| Formula | System | Theory | Remark | Principal ¹³⁹La hyperfine coupling of smallest magnitude [MHz] | ¹³⁹La A-tensor principal component (intermediate in magnitude) [MHz] | Principal ¹³⁹La hyperfine coupling of largest magnitude [MHz] |
|---|---|---|---|---|---|---|
| hexagonal lanthanum sesquioxide | H interstitial, charge 0, spin 1/2, about D3d symmetry, nucleus: La with 7 O at 2.35 to 2.75 Å, 4.81 Å from the atom with the most spin, mean of 6 alike | HSE06 | this charge is never the stable one; the isotropic part lacks core polarization | 17.8 | 17.9 | 27.9 |
| baddeleyite-type hafnium(IV) oxide | pair made of La replacing Hf and a vacant O site, charge -2, spin 1/2, on the O site with 3 Hf at a mean 2.08 Å, about C1 symmetry, nucleus: La with 7 O at 2.25 to 3.15 Å, part of the defect, 3.49 Å from the atom with the most spin | HSE06 | hardly checked against measurements for such a metal; the isotropic part lacks core polarization | -17.3 | -32.0 | -38.2 |